According to r²SCAN, P42/nmc-phase Hf0.5Zr0.5O2 whose cation sites are 6.25% Al and whose O sites are 1.56% vacant, the vacancies compensating the dopant (in-plane cell vectors of the polar phase's (111) plane scaled by -1% biaxial strain, own orientation of lowest energy, one special quasi-random Hf15Zr15Al2O63 cell) (remark: the same calculation in r2SCAN+rVV10 missed its lab check; the tetragonal cell is distorted, and is tetragonal only on average) has an energy relative to the polar Pca21 film of 5.1 meV per formula unit.
According to GGA-PBEsol, polar orthorhombic (Pca21) Hf0.5Zr0.5O2 with Ce on 6.25% of the cation sites (clamped to the polar phase's (001) plane at 0% biaxial strain, in its own lowest orientation, one quasi-random Hf15Zr15Ce2O64 cell) (remark: not checked against measurements) has an energy relative to the polar Pca21 film of 0.0 meV per formula unit.
At the r²SCAN level, antipolar orthorhombic (Pbca) Hf0.5Zr0.5O2 (clamped to the polar phase's (111) plane at +3% biaxial strain, in its own lowest orientation, one quasi-random Hf16Zr16O64 cell) (remark: not checked against measurements) shows an energy relative to the polar Pca21 film of 8.8 meV per formula unit.
According to r2SCAN+rVV10, Gd-substituted m-phase Hf0.5Zr0.5O2 (P21/c) with a Gd cation fraction of 6.25% and a compensating O-vacancy fraction of 1.56% (in-plane cell vectors of the polar phase's (001) plane scaled by +1% biaxial strain, own orientation of lowest energy, one special quasi-random Hf15Zr15Gd2O63 cell) (remark: not checked against measurements) has an energy relative to the polar Pca21 film of -21.8 meV per formula unit.
At the GGA-PBEsol level, antipolar orthorhombic Pbca Hf0.5Zr0.5O2 with a scandium cation fraction of 6.25% and a compensating oxygen-vacancy concentration of 1.56% of O sites (in-plane cell vectors of the polar phase's (001) plane scaled by +3% biaxial strain, own orientation of lowest energy, one special quasi-random Hf15Zr15Sc2O63 cell) (remark: not checked against measurements) shows an energy relative to the polar Pca21 film of -26.0 meV per formula unit.
At the GGA-PBEsol level, antipolar o-ZrO2 (Pbca) with Ge substituted at 6.25% of the cation sites (in-plane cell vectors of the polar phase's (001) plane scaled by -1% biaxial strain, own orientation of lowest energy, one special quasi-random Zr30Ge2O64 cell) (remark: not checked against measurements) shows an energy relative to the polar Pca21 film of 6.3 meV per formula unit.
According to r²SCAN, antipolar orthorhombic (Pbca) Hf0.5Zr0.5O2 with Y on 6.25% of the cation sites and compensating vacancies on 1.56% of the O sites (clamped to the polar phase's (001) plane at -1% biaxial strain, in its own lowest orientation, one quasi-random Hf15Zr15Y2O63 cell) (remark: not checked against measurements) has an energy relative to the polar Pca21 film of -14.4 meV per formula unit.
At the GGA-PBEsol level, polar orthorhombic (Pca21) HfO2 with Sr on 3.12% of the cation sites and compensating vacancies on 1.56% of the O sites (in-plane cell vectors of the polar phase's (001) plane scaled by -3% biaxial strain, own orientation of lowest energy, one special quasi-random Hf31SrO63 cell) (remark: not checked against measurements) shows an energy relative to the polar Pca21 film of -60.2 meV per formula unit.
At the r²SCAN level, polar orthorhombic (Pca21) Hf0.5Zr0.5O2 with La on 6.25% of the cation sites and compensating vacancies on 1.56% of the O sites (in-plane cell vectors of the polar phase's (001) plane scaled by +2% biaxial strain, own orientation of lowest energy, one special quasi-random Hf15Zr15La2O63 cell) (remark: not checked against measurements) shows an energy relative to the polar Pca21 film of -14.4 meV per formula unit.
At the DFT-LDA level, Mg-substituted m-phase HfO2 (P21/c) with a Mg cation fraction of 3.12% and a compensating O-vacancy fraction of 1.56% (in-plane cell vectors of the polar phase's (001) plane scaled by -1% biaxial strain, own orientation of lowest energy, one special quasi-random Hf31MgO63 cell) (remark: not checked against measurements) shows an energy relative to the polar Pca21 film of -39.4 meV per formula unit.
At the r2SCAN+rVV10 level, Al-substituted m-phase ZrO2 (P21/c) with an Al cation fraction of 6.25% and a compensating O-vacancy fraction of 1.56% (in-plane cell vectors of the polar phase's (111) plane scaled by +2% biaxial strain, own orientation of lowest energy, one special quasi-random Zr30Al2O63 cell) (remark: not checked against measurements; the polar phase is strongly distorted) shows an energy relative to the polar Pca21 film of 12.9 meV per formula unit.
At the GGA-PBEsol level, tetragonal (P42/nmc) HfO2 with Ce on 6.25% of the cation sites (clamped to the polar phase's (001) plane at -3% biaxial strain, in its own lowest orientation, one quasi-random Hf30Ce2O64 cell) (remark: the same calculation in r2SCAN+rVV10 missed its lab check) shows an energy relative to the polar Pca21 film of 25.7 meV per formula unit.
According to DFT-LDA, monoclinic (P21/c) ZrO2 with Mg on 3.12% of the cation sites and compensating vacancies on 1.56% of the O sites (clamped to the polar phase's (001) plane at -1% biaxial strain, in its own lowest orientation, one quasi-random Zr31MgO63 cell) (remark: not checked against measurements) has an energy relative to the polar Pca21 film of -27.8 meV per formula unit.
At the HSE06 on r2SCAN+rVV10 geometries level, polar orthorhombic (Pca21) HfO2 (clamped to the polar phase's (101) plane at -1% biaxial strain, in its own lowest orientation) (remark: not checked against measurements) shows an energy relative to the polar Pca21 film of 0.0 meV per formula unit.
At the HSE06 on r2SCAN+rVV10 geometries level, Al-substituted m-phase HfO2 (P21/c) with an Al cation fraction of 6.25% and a compensating O-vacancy fraction of 1.56% (in-plane cell vectors of the polar phase's (111) plane scaled by 0% biaxial strain, own orientation of lowest energy, one special quasi-random Hf30Al2O63 cell) (remark: not checked against measurements; the monoclinic phase is strongly distorted) shows an energy relative to the polar Pca21 film of -14.8 meV per formula unit.
According to r2SCAN+rVV10, P42/nmc-phase ZrO2 whose cation sites are 6.25% Sc and whose O sites are 1.56% vacant, the vacancies compensating the dopant (in-plane cell vectors of the polar phase's (111) plane scaled by 0% biaxial strain, own orientation of lowest energy, one special quasi-random Zr30Sc2O63 cell) (remark: this method missed its lab check) has an energy relative to the polar Pca21 film of 11.1 meV per formula unit.
According to HSE06 on r2SCAN+rVV10 geometries, P42/nmc-phase HfO2 whose cation sites are 3.12% Ca and whose O sites are 1.56% vacant, the vacancies compensating the dopant (in-plane cell vectors of the polar phase's (001) plane scaled by -2% biaxial strain, own orientation of lowest energy, one special quasi-random Hf31CaO63 cell) (remark: the same calculation in r2SCAN+rVV10 missed its lab check) has an energy relative to the polar Pca21 film of 50.0 meV per formula unit.
According to GGA-PBEsol, antipolar o-HfO2 (Pbca) with uncompensated V_O on 1.56% of O sites (coherent with the polar phase's (111) plane at 0% biaxial strain, in its own energetically preferred orientation, Hf32O63 simulation cell) (remark: not checked against measurements) has an energy relative to the polar Pca21 film of -16.9 meV per formula unit.
According to HSE06 on r2SCAN+rVV10 geometries, antipolar o-Hf0.5Zr0.5O2 (Pbca) with Ge substituted at 6.25% of the cation sites (in-plane cell vectors of the polar phase's (001) plane scaled by -3% biaxial strain, own orientation of lowest energy, one special quasi-random Hf15Zr15Ge2O64 cell) (remark: not checked against measurements) has an energy relative to the polar Pca21 film of -44.0 meV per formula unit.
At the r2SCAN+rVV10 level, monoclinic (P21/c) Hf0.5Zr0.5O2 with Ca on 3.12% of the cation sites and compensating vacancies on 1.56% of the O sites (clamped to the polar phase's (001) plane at +1% biaxial strain, in its own lowest orientation, one quasi-random Zr16Hf15CaO63 cell) (remark: not checked against measurements) shows an energy relative to the polar Pca21 film of -31.2 meV per formula unit.
According to r²SCAN, polar orthorhombic (Pca21) HfO2 with Ti on 6.25% of the cation sites (clamped to the polar phase's (111) plane at +2% biaxial strain, in its own lowest orientation, one quasi-random Hf30Ti2O64 cell) (remark: not checked against measurements) has an energy relative to the polar Pca21 film of 0.0 meV per formula unit.
According to r2SCAN+rVV10, ZrO2 in the antipolar orthorhombic phase, space group Pbca (No. 61) (polar-phase (001) in-plane lattice, ε∥ = +2%, this phase in its lowest-energy epitaxial orientation) (remark: not checked against measurements) has an energy relative to the polar Pca21 film of -19.5 meV per formula unit.
At the HSE06 on r2SCAN+rVV10 geometries level, P42/nmc tetragonal ZrO2 containing 6.25% titanium on the metal sites (in-plane cell vectors of the polar phase's (111) plane scaled by +2% biaxial strain, own orientation of lowest energy, one special quasi-random Zr30Ti2O64 cell) (remark: the same calculation in r2SCAN+rVV10 missed its lab check) shows an energy relative to the polar Pca21 film of 5.9 meV per formula unit.
According to HSE06 on r2SCAN+rVV10 geometries, P42/nmc-phase ZrO2 whose cation sites are 3.12% Ba and whose O sites are 1.56% vacant, the vacancies compensating the dopant (in-plane cell vectors of the polar phase's (111) plane scaled by -3% biaxial strain, own orientation of lowest energy, one special quasi-random Zr31BaO63 cell) (remark: the same calculation in r2SCAN+rVV10 missed its lab check; the tetragonal cell is distorted, and is tetragonal only on average) has an energy relative to the polar Pca21 film of -49.8 meV per formula unit.